Simulation summary

## Ta4Rh5 [I4/mmm], (100) surface, 4.2 Å film
r2SCAN meta-GGA results
density of states N(E) averaged over approximately E_F ± 0.2 eV: 0.745 states/eV per atom

## Au5Sc [C2/m]
DFT (PBEsol) results
density of states N(E) averaged over approximately E_F ± 0.2 eV: 0.393 states/eV per atom
G_VRH: 30.15 GPa
E_Hill: 84.91 GPa
Poisson's ratio (Voigt–Reuss–Hill average): 0.408
longitudinal sound speed in the polycrystalline material: 3.436 km/s
S-wave velocity of the polycrystalline material: 1.353 km/s

## Cu2IrMg4, film with its surfaces parallel to the (0001) planes, roughly 14 angstroms thick, using the ordered phase's crystallographic axes, outermost magnesium atoms replaced by cadmium
HSE06 hybrid DFT results
density of states N(E) averaged over approximately E_F ± 0.2 eV: 0.477 states/eV per atom

## Au2Hf2In [P4_2/mnm], (101) slab, 10.2 Å slab
r2SCAN meta-GGA results
density of states N(E) averaged over approximately E_F ± 0.2 eV: 0.551 states/eV per atom

## ScAgZn2 [Fm-3m], (110) surface, 4.5 Å film
DFT (PBEsol) results
density of states N(E) averaged over approximately E_F ± 0.2 eV: 0.625 states/eV per atom

## CaTi2Ga4 [I4/mmm], (100) surface, 3.4 Å film
r2SCAN meta-GGA results
remark: doubtful
density of states N(E) averaged over approximately E_F ± 0.2 eV: 1.050 states/eV per atom

## Al2CuNi2Ti [Amm2], (010) slab, 4.2 Å slab
DFT (PBEsol) results
density of states N(E) averaged over approximately E_F ± 0.2 eV: 0.923 states/eV per atom

## AgIn4Zr5 [P4/mmm], (101) slab, 9.2 Å slab
vdW-DF3-opt1 results
density of states N(E) averaged over approximately E_F ± 0.2 eV: 0.936 states/eV per atom